Calculated properties

r2SCAN+D3(BJ) predicts that a v_Nb (q = 0) center (site 3 of 3) in Nb10Si6C (P-31m, No. 162) (34 atoms per supercell, pure elements as reference) has a formation energy of 4.11 eV.
LDA predicts that a Rh_Cr (q = 0) center in CrFe4Rh (F-43m, No. 216) (24 atoms per supercell, pure elements as reference) (remark: doubtful: it includes the strain energy of another functional's geometry) has a formation energy of -0.18 eV.
PBEsol predicts that a Fe_Ni (q = 0) center in FeCo3Ni3 (P6_3/m, No. 176) (28 atoms per supercell, pure elements as reference) has a formation energy of 0.45 eV.
HSE06 predicts that a Sn_i (q = 0) center in La3Zn2Sn2 (Immm, No. 71) (35 atoms per supercell, pure elements as reference) (remark: doubtful: it includes the strain energy of another functional's geometry) has a formation energy of 0.03 eV.
PET-OMAD-S (machine-learned potential) gives a Si_C (q = 0) center in GeSiCSn (I2_12_12_1, No. 24) (32 atoms per supercell, pure elements as reference) a formation energy of -0.21 eV.
r2SCAN gives a neutral Ag vacancy in ScAgZrS4 (Imma) (28-atom cell, from the pure elements) a formation energy of 1.31 eV.
HSE06 gives an O_i (q = 0) center in ordered PbCdS0.5Se1.5 (P1, No. 1) (32 atoms per supercell, pure elements as reference) a formation energy of -0.03 eV.
BEEF-vdW gives a Pd_Zn (q = 0) center (8-fold site) in HfPdZn4 (P4/mmm, No. 123) (24 atoms per supercell, pure elements as reference) (remark: doubtful: it includes the strain energy of another functional's geometry) a formation energy of -0.37 eV.
HSE06+D3(BJ) predicts that a S_Se (q = 0) center in ordered Sb2S0.5Se0.5Te2 (R3m, No. 160) (40 atoms per supercell, pure elements as reference) (remark: doubtful: it includes the strain energy of another functional's geometry) has a formation energy of -0.01 eV.
PBEsol predicts that a v_P (q = 0) center (site 4 of 8) in ordered In0.5Ga0.375Al0.125P (Pm, No. 6) (32 atoms per supercell, pure elements as reference) has a formation energy of 2.43 eV.
r2SCAN+rVV10 predicts that a Ge_i (q = 0) center in SrRu2GeP (I4mm, No. 107) (25 atoms per supercell, pure elements as reference) has a formation energy of 3.48 eV.
SevenNet-l3i5 (machine-learned potential) predicts that a S_Se (q = 0) center (next to 1 Hg and 3 Zn) in ordered Hg0.25Zn0.75S0.25Se0.75 (P1, No. 1) (32 atoms per supercell, pure elements as reference) has a formation energy of -0.05 eV.
PBEsol predicts that a neutral Rh interstitial in BaRhBiO6 (P312) (27-atom cell, from the pure elements) has a formation energy of -2.75 eV.
PET-OMAD-S (machine-learned potential) gives a B_i (q = 0) center in ScHf2Al9 (P4/mmm, No. 123) (24 atoms per supercell, pure elements as reference) a formation energy of 1.30 eV.
HSE06+D3(BJ) predicts that a Sb_i (q = 0) center in SbSI (C2/m, No. 12) (36 atoms per supercell, pure elements as reference) (remark: doubtful: it includes the strain energy of another functional's geometry) has a formation energy of 2.20 eV.
HSE06 gives a Nb_Ru (q = 0) center (4-fold site) in Nb3Ru5B2 (P4/mbm, No. 127) (40 atoms per supercell, pure elements as reference) (remark: doubtful: it includes the strain energy of another functional's geometry) a formation energy of 2.43 eV.
PBEsol gives a v_Mg (q = 0) center in Ba2Mg3Al (R-3m, No. 166) (24 atoms per supercell, pure elements as reference) a formation energy of 0.94 eV.
MACE-MPA-0 (machine-learned potential) predicts that a v_Ba (q = 0) center in NaBa4CuC2O10 (I-42m, No. 121) (36 atoms per supercell, pure elements as reference) has a formation energy of 6.65 eV.
SOGGA gives a v_Cu (q = 0) center (next to 12 Cu) in AgCu9 (P4/m, No. 83) (30-atom supercell, Cu-rich conditions) (remark: doubtful: it includes the strain energy of another functional's geometry) a formation energy of 1.54 eV.
MACE-MPA-0 (machine-learned potential) gives a H_i (q = 0) center in Ti3InN2 (P6_3/mmc, No. 194) (48 atoms per supercell, pure elements as reference) a formation energy of 0.19 eV.
MACE-MPA-0 (machine-learned potential) predicts that a H_i (q = 0) center in Gd5Sb3 (P6_3/mcm, No. 193) (32-atom supercell, Gd-rich conditions) has a formation energy of -0.85 eV.
r2SCAN+rVV10 gives a Sn_i (q = 0) center in SrMnSn (P4/nmm, No. 129) (24 atoms per supercell, pure elements as reference) (remark: doubtful: it includes the strain energy of another functional's geometry) a formation energy of 2.05 eV.
PBEsol gives a Mn_Al (q = 0) center (next to 9 Al and 2 Co) in MnCoAl12 (Amm2, No. 38) (42 atoms per supercell, pure elements as reference) a formation energy of 0.06 eV.
r2SCAN gives a v_Np (q = 0) center in NpCo2 (Fd-3m, No. 227) (24-atom supercell, Np-rich conditions) (remark: doubtful: it includes the strain energy of another functional's geometry) a formation energy of 0.05 eV.